DFT results

hydroxylated (101) face of α-cristobalite (SiO2) bearing 4.9 Q³ silanols per nm², etch step (*O)HfF3 + HCl(g) → *OH + HfClF3(g) (HCl breaking the last Hf-O back bond; once the site has reacted with 2 HF; Hf in place of the reacting Si atom; the site also has a dative bond to *OH), 1.63 nm² cell
functional: r²SCAN+rVV10
remark: the reference surface relaxed to a lower form; the saddle covers only a later part of the step; charges from the smooth valence density
Bader charge QB (reacting Hf, TS): 2.73 e
Bader charge QB (reacting Cl, TS): -0.53 e
Bader charge QB (reacting H, TS): 0.49 e

bare (0001) face of ruthenium, reaction Hf(OiPr)4 → Hf(OiPr)3* + OiPr* (Hf(OiPr)4 = tetraisopropoxohafnium), 1.57 nm² cell
functional: r²SCAN+rVV10
remark: the saddle may be that of another motion
qB(reacting Hf, TS) from Bader charge analysis: 2.29 e
qB(reacting O, TS) from Bader charge analysis: -1.09 e

bare Cu(111), reaction HfCp(OMe)3 → Hf(OMe)3* + C5H5* (HfCp(OMe)3 = (cyclopentadienyl)trimethoxohafnium), 0.88 nm² cell
functional: r²SCAN+rVV10
remark: crowded by its periodic images
qB(reacting Hf, TS) from Bader charge analysis: 2.37 e

a-HfO2 with an OH site density of 6.7 sites/nm², reaction O-H* + HfCl4 → O-HfCl3* + HCl at a full inhibitor layer of 3-hexyne (bound by hexyne + H* → C6H11*; 2.5 per nm²), less one molecule per cell,, 1.19 nm² cell
functional: r²SCAN+rVV10
remark: one patch of a glass that a learned potential made
qB(reacting Hf, TS) from Bader charge analysis: 2.53 e
qB(reacting Cl, TS) from Bader charge analysis: -0.58 e

bare (001) face of TiSi2 in the C54 structure (Strukturbericht notation), reaction HfCl4 → HfCl3* + Cl* at a full inhibitor layer of pyridine (bound by pyridine → C5H4N* + H*; 3.8 per nm²), less one molecule per cell,, 1.57 nm² cell
functional: r²SCAN+rVV10
remark: the slab has a lower form
qB(reacting Hf, TS) from Bader charge analysis: 2.05 e
qB(reacting Cl, TS) from Bader charge analysis: -0.66 e

hydroxylated monoclinic ZrO2(-111), with 4.5 bridging OH per nm², reaction O-Hf(C5H5)(NMe2)2* + H2O → O-Hf(C5H5)(NMe2)(OH)* + HNMe2 (co-reactant's ligand exchange; following O-H* + HfCp(NMe2)3 → O-Hf(C5H5)(NMe2)2* + HNMe2; the grafted Hf is bonded to two O of the surface), 1.33 nm² cell
functional: r²SCAN+rVV10
net charge of the reacting Hf atom from Bader analysis of the transition state: 2.50 e
net charge of the reacting N atom from Bader analysis of the transition state: -1.22 e
net charge of the reacting O atom from Bader analysis of the transition state: -1.29 e
net charge of the reacting H atom from Bader analysis of the transition state: 0.58 e

Cu2O(100) surface bearing 5.6 bridging OH groups per nm², representing the native oxide of copper, reaction O-[C4H12NSi]* + HfCl4 → O-HfCl3* + [C4H12NSi]Cl at a full inhibitor layer of bis(dimethylamino)dimethylsilane (bound by SiMe2(NMe2)2 + H* → SiC4H12N* + C2H7N; 1.4 per nm²), less one molecule per cell,, 1.43 nm² cell
functional: r²SCAN+rVV10
qB(reacting Hf, TS) from Bader charge analysis: 2.51 e

bare W(110), reaction Hf(OiPr)4 → Hf(OiPr)3* + OiPr* (Hf(OiPr)4 = tetraisopropoxohafnium) at a full inhibitor layer of butanethiol (bound by BuSH → C4H9* + S* + ½ H2; 2.7 per nm²), 1.48 nm² cell
functional: r²SCAN+rVV10
remark: an unconfirmed saddle; the inhibitors move aside, over an unknown barrier
qB(reacting Hf, TS) from Bader charge analysis: 2.55 e
qB(reacting O, TS) from Bader charge analysis: -1.16 e

bare (110) face of molybdenum, reaction Hf(NMe2)4 → Hf(NMe2)3* + NMe2* (Hf(NMe2)4 = tetrakis(dimethylamido)hafnium), 1.12 nm² cell
functional: r²SCAN+rVV10
qB(reacting Hf, TS) from Bader charge analysis: 2.02 e
qB(reacting N, TS) from Bader charge analysis: -1.18 e

β-Si3N4(0001) with 6.0 NH2 and 6.0 NH per nm², reaction N-Hf(NH2)(NMe2)2* + NH3 → N-Hf(NH2)2(NMe2)* + HNMe2 (co-reactant's ligand exchange; following N-H* + Hf(NMe2)4 → N-Hf(NMe2)3* + HNMe2 and then N-Hf(NMe2)3* + NH3 → N-Hf(NH2)(NMe2)2* + HNMe2; the grafted Hf is bonded to one NH and one NH2 of the surface), 1.50 nm² cell
functional: r²SCAN+rVV10
net charge of the reacting Hf atom from Bader analysis of the transition state: 2.51 e
net charge of the reacting H atom from Bader analysis of the transition state: 0.49 e

AlN(0001), with NH2 on three in four of the top Al atoms and NH3 on the rest, reaction N-H* + Hf(MeCp)2Me2 → N-Hf(MeCp)Me2* + MeCpH (Hf(MeCp)2Me2 = dimethylbis(methylcyclopentadienyl)hafnium), 1.00 nm² cell
functional: r²SCAN+rVV10
remark: crowded by its periodic images; the polar slab has an unscreened field
qB(reacting Hf, TS) from Bader charge analysis: 2.25 e